Calculated properties

| Compound | Case | Theory | Remark | Result |
|---|---|---|---|---|
| amorphous Ga-Zn oxide (Ga:Zn = 1:2) | Zn atom (with a share of the trapped electrons; neighbours O at 1.96, 2.04 and 2.10 Å; nearest metal Ga at 2.44 Å; 3.69 Å from the defect) at interstitial H (charge -1; as a hydroxyl; nearest metals Ga at 2.4 Å, Zn at 2.5 Å, Zn at 2.5 Å, Zn at 2.7 Å and Zn at 2.7 Å) | HSE06 ΔSCF on r2SCAN geometries | not checked against measurements; a learned potential made the glass; metals trap two of the electrons, and in HSE06 such forms are almost never as stable as charge +1; includes a lasting rearrangement of the glass; without the cell's charged background, about 0.2 eV higher per unit of positive charge | core-electron binding energy shift ΔCEBE of Zn 2p from the Zn mean in the defect-free film 0.19 eV |
| amorphous In-Ga-Zn oxide (In:Ga:Zn = 3:1:1) | Zn atom (neighbours O at 1.93, 2.02 and 2.06 Å; H at 1.63 Å; nearest metal Zn at 3.20 Å; 1.63 Å from the defect) at an O vacancy holding one H (charge -1; as H on metal; the missing O was bonded to 2 In and 2 Zn; nearest metals Zn at 1.7 Å, In at 1.9 Å, Zn at 2.2 Å, In at 2.4 Å and Zn at 3.3 Å) | r2SCAN ΔSCF | not checked against measurements; a learned potential made the glass; it may ionize in a larger cell; metals trap two of the electrons, and in HSE06 such forms are almost never as stable as charge +1; without the cell's charged background, about 0.2 eV higher per unit of positive charge | core-electron binding energy shift ΔCEBE of Zn 2p from the Zn mean in the defect-free film 0.18 eV |
| amorphous Ga-Zn-O with Ga:Zn = 1:5 | Zn atom (with a share of the trapped electrons; neighbours O at 2.01, 2.08 and 2.25 Å; nearest metal Zn at 2.52 Å; 2.78 Å from the defect) at interstitial H (charge -1; as a hydroxyl; nearest metals Zn at 2.5 Å, Zn at 2.5 Å, Zn at 2.8 Å, Zn at 2.9 Å and Ga at 3.0 Å) | LAK ΔSCF on r2SCAN geometries | not checked against measurements; a learned potential made the glass; metals trap two of the electrons, and in HSE06 such forms are almost never as stable as charge +1; includes a lasting rearrangement of the glass; without the cell's charged background, about 0.2 eV higher per unit of positive charge | core-electron binding energy shift ΔCEBE of Zn 2p from the Zn mean in the defect-free film 0.64 eV |
| amorphous oxide with a metal composition of In:Ga:Zn = 2:1:3 | Zn atom (neighbours O at 1.92, 1.93 and 2.04 Å; H at 1.69 Å; nearest metal In at 2.76 Å; 1.69 Å from the defect) at an O vacancy holding one H (charge +1; as H on metal; the missing O was bonded to 1 In, 1 Ga and 1 Zn; nearest metals Zn at 1.9 Å, In at 2.2 Å, In at 3.0 Å, Zn at 3.1 Å and Zn at 3.1 Å) | HSE06 ΔSCF on r2SCAN geometries | not checked against measurements; a learned potential made the glass; includes a lasting rearrangement of the glass; without the cell's charged background, about 0.2 eV higher per unit of positive charge | core-electron binding energy shift ΔCEBE of Zn 2p from the Zn mean in the defect-free film 0.09 eV |
| bilayer model 2 of a-SiO₂ on top of a-InGaZnO₄ | Zn atom (bonded to 4 O at 1.95 to 2.17 Å; 4.5 Å from the defect's centre; 0.9 Å into the amorphous InGaZnO4 from the interface) at an O vacancy with 2 N in place of 2 O beside it (charge +5; spin moment 1 μB; 4.0 Å into the amorphous InGaZnO4 from the interface) in a stack | HSE06 ΔSCF | atoms' shifts narrowly missed their lab check; one small model of the interface; the mean of any spin-split line; includes a wider rearrangement of the stack; an unsure alignment; atoms move off their sites; the defect has rebonded away from its first site | ΔEB(Zn 2p) relative to the same atom in the defect-free system 1.39 eV |
| amorphous Al2O3 on amorphous InGaZnO4 | Zn atom (bonded to 4 O at 1.94 to 2.05 Å; 2.9 Å from the defect's centre; 0.3 Å into the amorphous InGaZnO4 from the interface) at C on O's site with added H (charge +7; 2.8 Å into the amorphous InGaZnO4 from the interface) in a stack | HSE06 ΔSCF | atoms' shifts narrowly missed their lab check; one small model of the interface; includes a wider rearrangement of the stack; an unsure alignment; atoms move off their sites | zinc 2p binding energy minus its average over the interior of the amorphous InGaZnO₄ lacking the defect 2.07 eV |
| amorphous oxide with a metal composition of In:Ga:Zn = 1:1:2 | Zn atom (with a share of the trapped electrons; neighbours O at 1.95, 2.02 and 2.10 Å; nearest metal In at 2.69 Å; 1.61 Å from the defect) at an O vacancy (charge 0; the missing O was bonded to 2 In and 2 Zn; nearest metals Zn at 1.6 Å, In at 1.9 Å, In at 2.4 Å, Zn at 2.6 Å and Ga at 3.3 Å) | LAK ΔSCF on r2SCAN geometries | not checked against measurements; a learned potential made the glass | core-electron binding energy shift ΔCEBE of Zn 2p from the Zn mean in the defect-free film -0.01 eV |
| GaAs (gallium arsenide) | complex of a Zn atom occupying a Ga lattice site and a B atom occupying a Ga lattice site, charge -1, atom: Zn with 4 As at 2.44 to 2.47 Å, part of the defect | HSE06 ΔSCF on r2SCAN geometries | such values missed their lab check, which had only other elements; one k-point can split like atoms by about 0.3 eV | Zn 2p core-level shift with respect to Zn_Ga in the -1 charge state 0.03 eV |
| amorphous In-Ga-Zn oxide (In:Ga:Zn = 1:1:4) | Zn atom (with a share of the trapped electrons; neighbours O at 2.00, 2.07, 2.14 and 2.25 Å; nearest metal In at 2.65 Å; 2.74 Å from the defect) at interstitial H (charge -1; as a hydroxyl; nearest metals Ga at 2.4 Å, Ga at 2.6 Å, Ga at 2.6 Å, Zn at 2.7 Å and Zn at 2.8 Å) | r2SCAN ΔSCF | not checked against measurements; a learned potential made the glass; it may ionize in a larger cell; metals trap two of the electrons, and in HSE06 such forms are almost never as stable as charge +1; includes a lasting rearrangement of the glass; without the cell's charged background, about 0.2 eV higher per unit of positive charge | core-electron binding energy shift ΔCEBE of Zn 2p from the Zn mean in the defect-free film 0.14 eV |
| amorphous oxide with a metal composition of In:Ga:Zn = 3:1:2 | Zn atom (with a share of the trapped electrons; neighbours O at 1.90, 2.08 and 2.35 Å; nearest metal Ga at 2.42 Å; 2.07 Å from the defect) at an O vacancy holding one H (charge -1; as H on metal; the missing O was bonded to 1 In, 1 Ga and 2 Zn; nearest metals Ga at 2.0 Å, Zn at 2.1 Å, Zn at 2.1 Å, In at 2.5 Å and Ga at 3.3 Å) | HSE06 ΔSCF on r2SCAN geometries | not checked against measurements; a learned potential made the glass; it may ionize in a larger cell; metals trap two of the electrons, and in HSE06 such forms are almost never as stable as charge +1; without the cell's charged background, about 0.2 eV higher per unit of positive charge | core-electron binding energy shift ΔCEBE of Zn 2p from the Zn mean in the defect-free film -0.14 eV |
| amorphous oxide with a metal composition of In:Ga:Zn = 1:2:1 | Zn atom (neighbours O at 1.91, 1.94, 2.05 and 2.32 Å; nearest metal Ga at 3.00 Å; 2.55 Å from the defect) at an O vacancy (charge +2; the missing O was bonded to 1 In, 1 Ga and 1 Zn; nearest metals Zn at 2.5 Å, In at 2.8 Å, Ga at 2.9 Å, Ga at 3.2 Å and Zn at 3.3 Å) | LAK ΔSCF on r2SCAN geometries | not checked against measurements; a learned potential made the glass; without the cell's charged background, about 0.2 eV higher per unit of positive charge | core-electron binding energy shift ΔCEBE of Zn 2p from the Zn mean in the defect-free film 0.57 eV |
| amorphous In-Zn-O with In:Zn = 2:1 | Zn atom (neighbours O at 1.94, 1.94, 1.97 and 1.99 Å; nearest metal Zn at 2.94 Å; 3.94 Å from the defect) at an O vacancy (charge +2; the missing O was bonded to 4 In; nearest metals In at 2.4 Å, In at 2.4 Å, In at 2.7 Å, In at 2.9 Å and Zn at 3.6 Å) | LAK ΔSCF on r2SCAN geometries | not checked against measurements; a learned potential made the glass; without the cell's charged background, about 0.2 eV higher per unit of positive charge | core-electron binding energy shift ΔCEBE of Zn 2p from the Zn mean in the defect-free film 0.06 eV |
| amorphous In-Zn-O with In:Zn = 1:5 | Zn atom (neighbours O at 1.94, 2.02, 2.03 and 2.15 Å; nearest metal Zn at 2.84 Å; 2.38 Å from the defect) at interstitial H (charge +1; as a hydroxyl; nearest metals Zn at 2.2 Å, Zn at 2.4 Å, Zn at 2.6 Å, Zn at 2.7 Å and In at 2.8 Å) | LAK ΔSCF on r2SCAN geometries | not checked against measurements; a learned potential made the glass; without the cell's charged background, about 0.2 eV higher per unit of positive charge | core-electron binding energy shift ΔCEBE of Zn 2p from the Zn mean in the defect-free film 0.46 eV |